Calculated properties

perovskite (SrZrO3)_8 cell with 1 Sr missing and Ta occupying 2 of the Zr positions, zero-stress geometry in P1, lowest-energy atomic arrangement found, axes chosen so that a_pc ≤ b_pc ≤ c_pc by DFT (LDA) (remark: the same calculation in PBEsol on the r2SCAN+rVV10 structure missed its lab check) => optical relative permittivity parallel to a 4.73, optical dielectric constant along the b axis 4.71, optical dielectric constant along the c axis 4.79
amorphous In-Zn-O with In:Zn = 1:1, Zn atom (bonded to 4 O; 3.51 Å from the defect) at an O vacancy holding one H (charge +1; as H on metal; the missing O was bonded to 1 In and 2 Zn; nearest metals Zn at 1.8 Å, In at 2.1 Å, Zn at 2.4 Å, Zn at 3.4 Å and Zn at 3.5 Å) by DFT-r2SCAN (remark: such values missed their lab check; a learned potential made the glass; the structure isn't a minimum in HSE06) => ⁶⁷Zn NQCC (C_Q) 33.3 MHz, η_Q 0.60
α-aluminum(III) oxide, Mo dopant on an Al site, spin magnetic moments of 0 and 1 μB in charge states -3 and -4, respectively, metastable in charge state -3 by DFT-HSE06 (remark: a lower electronic state was found; an unsure charge correction) => (-4/-3) charge transition level above the VBM 6.43 eV, (-4/-3) charge transition level below the CBM 1.68 eV
the gas-phase insertion Ti(CH3)Cl3 + SiF2 → Ti(SiF2CH3)Cl3 by transition-state theory with Eckart tunneling on PBE0-D3(BJ)//ωB97X-D3(BJ) (remark: the same calculation in ωB97M-V missed its lab check on rates; may be far slower at low pressure) => log10 of the high-pressure-limit rate constant (cm³ molecule⁻¹ s⁻¹) at 100 °C -14.8, log10 of the high-pressure-limit rate constant (cm³ molecule⁻¹ s⁻¹) at 200 °C -14.7, log10 of the high-pressure-limit rate constant (cm³ molecule⁻¹ s⁻¹) at 300 °C -14.6, log10 of the high-pressure-limit rate constant (cm³ molecule⁻¹ s⁻¹) at 400 °C -14.6
non-crystalline In–Ga–Zn oxide with [In]:[Ga]:[Zn] = 2:1:1, O atom (bonded to 3 In and 1 Ga; 3.12 Å from the defect) at an O vacancy holding one H (charge -1; as H on metal; the missing O was bonded to 3 In and 1 Zn; nearest metals In at 1.8 Å, In at 2.1 Å, Zn at 2.2 Å, In at 2.3 Å and Ga at 3.2 Å) by DFT-r2SCAN (remark: such values missed their lab check; a learned potential made the glass; it may ionize in a larger cell; metals trap two of the electrons, and in HSE06 such forms are almost never as stable as charge +1) => ¹⁷O quadrupolar coupling constant C_Q 2.19 MHz, η_Q 0.76
BN in F-43m, vanadium (V, which isn't a vacancy) on B's site, net spin 0 μB at charge +2 and 1 μB at charge +1 by DFT-r2SCAN (remark: such energies were too low in their lab check) => vertical emission energy for radiative electron capture at charge state +2 4.39 eV, vertical absorption energy for exciting a valence band electron to the defect at charge +2 0.61 eV
4H-carborundum, defect pair of an Al dopant on a Si site and a Ge dopant on a Si site, 4H polytype, charge 0, spin 1/2, on the hexagonal site of Si and the hexagonal site of Si, about C1 symmetry, nucleus: C with 2 Si at 1.84 to 1.85 Å, 1 Ge at 1.95 Å and 1 Al at 1.99 Å, 3.17 Å from the atom with the most spin by DFT-HSE06 (remark: probably depends on the cell's size) => principal ¹³C hyperfine coupling constant of smallest magnitude -1.55 MHz, principal ¹³C hyperfine coupling constant of intermediate magnitude -1.64 MHz, largest-magnitude principal component of the carbon-13 HFC tensor 48.5 MHz, core spin-polarisation contribution to the ¹³C Fermi contact term -19.3 MHz
Si3Ge (P-4m2) with N on 0.694% of the Si sites (2.5×10²⁰ cm⁻³), ordered alloy, periodic array of neutral dopants, site beside 4 Si, at the undoped r2SCAN lattice, site symmetry m, no spin-orbit coupling by LAK on r2SCAN geometries (remark: not checked against measurements; other states lie between the host-like edges) => calculated energy gap between the highest occupied and lowest unoccupied bands of the doped cell on the k-point mesh 0.885 eV
InGaZnO4 in a low-density amorphous state at 4.75 g/cm³, Zn atom (bonded to 4 O; 2.67 Å from the defect) at an O vacancy (charge +2; the missing O was bonded to 1 In, 1 Ga and 2 Zn; nearest metals Zn at 1.9 Å, Ga at 2.2 Å, In at 2.6 Å, Zn at 2.7 Å and Zn at 3.0 Å) by HSE06 on r2SCAN geometries (remark: such values missed their lab check; a learned potential made the glass; includes a lasting rearrangement of the glass) => ⁶⁷Zn NQCC (C_Q) -32.7 MHz
a shorted capacitor of polar (Pca21) ZrO2 (001) between W(110) electrodes, 8 cation planes thick, bcc W strained to fit the film, abrupt single-domain model, polarization counted from cubic fluorite by PBEsol with a finer k-mesh on r2SCAN+rVV10 geometries (remark: the same calculation in r2SCAN+rVV10 missed its lab check; includes any change in the interface's bonding) => change in electron Schottky barrier height on polarization reversal (P away from minus toward the electrode) -0.35 eV
breaking of the Si-Ge bond in a cluster model of SiGe, SiH(GeH3)(OH)-GeH3, on reaction with NH2O⁻ in the aqueous phase, associative pathway, 3 additional explicit waters, etchant concentration 1 mol/L by PBE0-D3(BJ)/SMD//B3LYP-D4 (remark: this method missed its lab check; the change with temperature is unreliable; ωB97M-V's barriers for Ge and SiGe are far above those from measured etch rates) => base-10 logarithm of the per-bond Eyring rate in s⁻¹ at 80 °C and an etchant concentration of 1 mol L⁻¹ 6.3
hexagonal gallium mononitride, defect pair of an Al dopant on a Ga site and a Mg dopant on a Ga site, charge 0, spin 1/2, about C1 symmetry, nucleus: N with 3 Ga at 1.90 to 1.91 Å and 1 Mg at 2.05 Å, with the most spin by r2SCAN on HSE06 geometries (remark: may not be the lowest state of this charge; not fully relaxed; the cell is far too small for this state) => C_Q(¹⁴N) -1.55 MHz, net spin within the atom's Voronoi cell 0.047 electrons